First-principles data

Q: What does r2SCAN+SOC give for AgIn (C2/m) ((001) plane strained biaxially by -1.5%) (remark: doubtful)?
A: The strain energy per atom is 2.920 meV per atom.

Q: What does DFT (PBE) give for Al4N3P (Pm) (+1.5% biaxial strain in the (001) plane, other dimensions held)?
A: The strain energy per atom is 5.862 meV per atom and the half-trace of the in-plane stress tensor (compression negative) is 4.872 GPa.

Q: What does PBEsol+SOC give for TeSe (P4/mmm) (uniaxially strained by -2.25% along [110]) (remark: doubtful)?
A: The strain energy per atom is 4.196 meV per atom.

Q: What does WC give for NaCO2 (P21/c) (+1% uniaxial strain along [010])?
A: The strain energy per atom is 0.295 meV per atom and the uniaxial stress (tension positive) is 0.785 GPa.